Computed values

| crystal | space group | case | functional | result |
|---|---|---|---|---|
| Pb5SnS6 | P2/m | at 4.5 GPa | PBEsol | calculated energy band gap 0.00 eV |
| triclinic Pt4Cr | #2 | -3.6% biaxial strain in the (100) plane | PBEsol | lattice constant a 3.720 angstrom; unit-cell parameter b 4.743 angstrom; unit-cell parameter c 4.710 angstrom; D_calc 19.73 g cm⁻³; avg. NN distance rNN 2.615 angstrom; minimum first-shell distance around Pt 2.613 angstrom |
| Ti2Ag | I4/mmm | -0.75% uniaxial strain along [100] | PBEsol+DMFT | largest lasting magnetic moment of any d shell in the paramagnetic regime 0.119 μ_B; largest instantaneous d-shell magnetic moment 1.680 μ_B; effective mass enhancement 1.181 |
| Ta4SeS11 | Pm | -1% biaxial strain in the (010) plane | LDA | density of states N(E) averaged over approximately EF ± 0.4 eV 0.165 states/eV per atom |